Simulation summary

| compound | space group | case | functional | remark | result |
|---|---|---|---|---|---|
| CaGa₂Se₂Te₂ | Cccm | - | PBEsol | without LO-TO splitting | highest optical phonon frequency at Γ 261 cm-1 |
| GaAl3B2P6 | P3m1 | - | r2SCAN | - | V/N 17.5 Å³/atom |
| FrKI₂ | R-3m | - | HSE06 | - | V/N 53.8 Å³/atom |
| TiRh₂Al₃ | P4/mmm | -0.75% biaxial strain in the (001) plane | PBEsol | without LO-TO splitting | highest optical phonon frequency at Γ 391 cm-1 |
| K₂Ag₂ZrS₄ | C222 | - | PBEsol | - | low-frequency dielectric constant 13.2 |
| CaMg₂Ga₂ | I4/mmm | - | HSE06 | without LO-TO splitting | highest optical phonon frequency at Γ 264 cm-1 |
| HfZrPd₃Ag | Imm2 | - | OFR2 | - | formation energy per atom -0.65 eV per atom |
| C₂INO | P-1 | - | r²SCAN+D3(BJ) | without LO-TO splitting | highest optical phonon frequency at Γ 2277 cm-1 |